DFT results

| compound | system | method | remark | decadic logarithm of the forward rate coefficient in s⁻¹ at 200 °C | decadic logarithm of the forward rate coefficient in s⁻¹ at 300 °C | decadic logarithm of the forward rate coefficient in s⁻¹ at 400 °C |
|---|---|---|---|---|---|---|
| the reaction SiI2OCH(CH2N(CH3)2)(CH3)* → dmap* + SiI2* on Si-terminated NiSi2(111) | dmap: 1-dimethylamino-2-propoxide | harmonic transition-state theory on rev-vdW-DF2 | this method missed its lab check on barriers; the saddle has no imaginary mode on a rigid slab; a reactant or product has no intact minimum | 5.5 | 6.7 | 7.6 |